Simulation summary

the gas-phase reaction BH3(PH3) → BH3 + PH3 by PBE0-D3(BJ) (remark: this method missed its lab check) => bond dissociation enthalpy at 298 K 118.8 kJ/mol, reaction entropy at 298 K and 1 bar 140 J/(mol K)
gas-phase reaction GaEt3(SMe2) → GaEt3 + Me2S by PBE0-D3(BJ) (remark: this method missed its lab check) => bond dissociation enthalpy at 298 K 59.4 kJ/mol, reaction entropy at 298 K and 1 bar 165 J/(mol K)
gas-phase reaction Ti(NMe2)4(NHMe2) → Ti(NMe2)4 + HNMe2 by ωB97M(2)//PBE0-D3(BJ) (remark: not checked against measurements; a ligand is only loosely held) => bond dissociation enthalpy at 298 K 21.1 kJ/mol
gas-phase reaction AlMe2(SiH3) → AlMe(SiH3) + Me by ωB97M(2)//PBE0-D3(BJ) (remark: not checked against measurements) => bond dissociation enthalpy at 298 K 343.6 kJ/mol
the gas-phase reaction MgCpF → MgCp + F by PBE0-D3(BJ) (remark: not checked against measurements) => bond dissociation enthalpy at 298 K 567.1 kJ/mol, reaction entropy at 298 K and 1 bar 130 J/(mol K)
gas-phase reaction HfCl2(NH2)2 → HfCl2(NH2) + NH2 by PBE0-D3(BJ) (remark: not checked against measurements) => bond dissociation enthalpy at 298 K 431.2 kJ/mol, reaction entropy at 298 K and 1 bar 154 J/(mol K)
gas-phase reaction GeMe3(OiPr) → GeMe2(OiPr) + Me by ωB97M(2)//PBE0-D3(BJ) => bond dissociation enthalpy at 298 K 340.2 kJ/mol
gas-phase reaction W(iPr)Cl5 → WCl5 + iPr by PBE0-D3(BJ) (remark: spin-orbit coupling is treated only roughly) => bond dissociation enthalpy at 298 K 72.9 kJ/mol, reaction entropy at 298 K and 1 bar 195 J/(mol K)
gas-phase reaction AlH2Cl → AlHCl + H by PBE0-D3(BJ) (remark: not checked against measurements) => bond dissociation enthalpy at 298 K 330.2 kJ/mol, reaction entropy at 298 K and 1 bar 120 J/(mol K)
gas-phase reaction ZrBr(OMe)3 → Zr(OMe)3 + Br by CCSD(T)//PBE0-D3(BJ) (remark: not checked against measurements) => bond dissociation enthalpy at 298 K 436.3 kJ/mol
the gas-phase reaction ScCl → Sc + Cl by ωB97M-V//PBE0-D3(BJ) (remark: not checked against measurements; spin-contaminated; a ground state's spin is unsure) => bond dissociation enthalpy at 298 K 439.8 kJ/mol, Gibbs energy of reaction at 298 K and 1 bar 408 kJ/mol, Gibbs energy of reaction at 500 K and 1 bar 387 kJ/mol, Gibbs energy of reaction at 700 K and 1 bar 365 kJ/mol
gas-phase reaction MgCl(OMe) → MgCl + OMe by ωB97M-V//PBE0-D3(BJ) (remark: not checked against measurements) => bond dissociation enthalpy at 298 K 390.3 kJ/mol, Gibbs energy of reaction at 298 K and 1 bar 345 kJ/mol, Gibbs energy of reaction at 500 K and 1 bar 313 kJ/mol, Gibbs energy of reaction at 700 K and 1 bar 281 kJ/mol
gas-phase reaction Ru(iPr-amd)2(CO)2 → Ru(iPr-amd)(CO)2 + iPr-amd, iPr-amd: N,N'-diisopropylacetamidinato by ωB97M-V//PBE0-D3(BJ) (remark: not checked against measurements) => bond dissociation enthalpy at 298 K 319.8 kJ/mol, Gibbs energy of reaction at 298 K and 1 bar 242 kJ/mol, Gibbs energy of reaction at 500 K and 1 bar 188 kJ/mol, Gibbs energy of reaction at 700 K and 1 bar 135 kJ/mol
the gas-phase reaction SnCpCl3 → SnCl3 + Cp by ωB97M(2)//PBE0-D3(BJ) (remark: not checked against measurements) => bond dissociation enthalpy at 298 K 230.1 kJ/mol
gas-phase reaction SeBr → Se + Br by PBE0-D3(BJ) => bond dissociation enthalpy at 298 K 235.9 kJ/mol, reaction entropy at 298 K and 1 bar 95 J/(mol K)
gas-phase reaction Ru(mmp)2 → Ru(mmp) + mmp, mmp: 1-methoxy-2-methyl-2-propoxo by r²SCAN-D4//PBE0-D3(BJ) (remark: not checked against measurements) => bond dissociation enthalpy at 298 K 425.6 kJ/mol